Computed values

| crystal | space group | method | heat of formation [eV atom⁻¹] |
|---|---|---|---|
| EuHg2 | No. 191 | MACE-MPA-0 (machine-learned potential) | -0.48 |